compound  symmetry  case  theory  remark  result
Ba<sub>2</sub>Au<sub>6</sub>ZnGa  R-3m, No. 166  silicon substitutional on gallium (Si<sub>Ga</sub>), sublattice concentration 1/4  HSE06 hybrid DFT  -  density of states within about 0.4 eV of the Fermi level 0.373 states/eV per atom
PtAu  P63/mmc  (10-10) surface, 14.5 Å film  HSE06 hybrid DFT  -  density of states within about 0.4 eV of the Fermi level 0.495 states/eV per atom
chalcopyrite silver gallium telluride  -  lithium substitutional on gallium (Li<sub>Ga</sub>), sublattice concentration 1/8  HSE06 hybrid DFT  doubtful: it includes the strain energy of another functional's geometry  substitution energy 0.91 eV
K3LaBr6  R-3  (11-20) surface, 16.5 Å film  HSE06 hybrid DFT  -  electron affinity 2.13 eV
RuNi<sub>8</sub>  I4/mmm, No. 139  -  HSE06 hybrid DFT  -  net moment 0.98 μB/atom
Fe<sub>2</sub>GaSi  P4/mmm, No. 123  -  PBEsol+DMFT  -  largest lasting moment of a d shell in the paramagnet 0.233 μB; largest instantaneous moment of a d shell 1.630 μB
PtSe  P4<sub>2</sub>/m, No. 84  (1 1 0) face, d<sub>slab</sub> = 11.9 Å  PET-OMat-S (machine-learned potential)  -  surface energy 1.00 J/m2
beta-arsenic tritelluride  R-3m, No. 166  phosphorus substitutional on arsenic (P<sub>As</sub>), sublattice concentration 1/14  PET-OMat-S+D3(BJ) (machine-learned potential)  -  substitution energy 0.42 eV
Nb<sub>2</sub>NiSi<sub>2</sub>  Immm, No. 71  neutral niobium monovacancy (V<sub>Nb</sub>), supercell of 35 atoms  r2SCAN meta-GGA  -  density of states within about 0.4 eV of the Fermi level 0.397 states/eV per atom
BiInO3  Pna21  (100) surface, 6.0 Å film  DFT (PBEsol)  -  electron affinity 3.61 eV
Rh<sub>3</sub>PtAl<sub>4</sub>  P4/mmm, No. 123  (1 1 0) face, d<sub>slab</sub> = 10.4 Å  rMS-RPBEl  -  work function 4.70 eV
tetragonal silver thiogallate  -  (1 1 0) face, d<sub>slab</sub> = 4.0 Å  DFT (PBEsol)  -  ionization energy 6.29 eV